First-principles data

| Formula | System | Theory | Remark | Distance between the attacked Ga and the leaving O [Å] | Ga–N_mol distance at the attacked Ga [Å] | Distance between the N of the molecule and the transferred H [Å] | O(leaving)–H(transferred) distance [Å] |
|---|---|---|---|---|---|---|---|
| InGaZnO4 (amorphous) | reaction Ga-O + NH3 → Ga-NH2 + H-O of one molecule with one Ga-O bond, product, representative 1.84 Å bond, attacked Ga with 4 O neighbours, leaving O with 2 Ga + 1 Zn neighbours at 111° and 113° to the bond | r²SCAN+rVV10 | a learned potential made the glass; other bonds change too; the attacked bond doesn't fully break | 2.01 | 1.96 | 2.60 | 0.97 |